| Formula | System | Functional | Remark | Result |
|---|---|---|---|---|
| zinc- and hafnium-codoped wurtzite GaN, with 16.7% and 16.7% of cation sites occupied, respectively | (0001) thin film, +2% epitaxial strain, one Ga₃₂Zn₈Hf₈N₄₈ SQS supercell, lowest unconstrained path found for ferroelectric switching of 48 f.u. | PBEsol | not checked against measurements | ferroelectric switching barrier 75.0 meV per formula unit |
| polar orthorhombic HfO₂ (Pca2₁) with N on 3.12% of anion sites, charge-compensated by vacancies on 1.56% of O sites | Hf₃₂O₆₁N₂ supercell of a (111) film at 0% biaxial strain, uniform switching path where polar and spacer layers trade places in function | r2SCAN | not checked against measurements; another path to the same state is lower | ferroelectric switching barrier 88.0 meV per formula unit |
| Mg-substituted polar orthorhombic Hf₀.₇₅Zr₀.₂₅O₂ with Mg on 3.12% of cation sites and 1.56% of the O sites vacant to compensate it | fully relaxed, one Hf₂₃Zr₈MgO₆₃ SQS, uniform shift-across (SA) switching path through Pbcm, O passing through the cation planes | r2SCAN+rVV10 | not checked against measurements | ferroelectric switching barrier 150.0 meV per formula unit; energy of the switched state relative to the initial state, with the dopant sites unchanged -2.3 meV per formula unit; Ps along c (ΔP/2) 66.5 μC cm⁻² |
| polar orthorhombic (Pca21) Hf0.75Zr0.25O2 with Gd on 12.5% of the cation sites and compensating vacancies on 3.12% of the O sites | stress-free, one quasi-random Hf21Zr7Gd4O62 cell, uniform polarization reversal through the tetragonal structure | r2SCAN+rVV10 | not checked against measurements | ferroelectric switching barrier 39.9 meV per formula unit; energy of the switched state relative to the initial state, with the dopant sites unchanged 37.2 meV per formula unit; Ps along c (ΔP/2) 36.7 μC cm⁻² |